optB88-vdW run on CaAl₂As₂ [R-3m, No. 166] (remark: doubtful: it includes the strain energy of another functional's geometry) finished: heat of formation = -0.83 eV atom⁻¹
DFT (PBEsol) run on Mg₃HgSe₄ [P-43m, No. 215] finished: heat of formation = -0.95 eV atom⁻¹
RPA@PBEsol run on TaCrSiC₃ [P3m1, No. 156] (remark: doubtful: it includes the strain energy of another functional's geometry) finished: heat of formation = 0.18 eV atom⁻¹
AM05 run on Sc₆Bi₂SbS₃ [C2/m, No. 12] finished: heat of formation = -1.34 eV atom⁻¹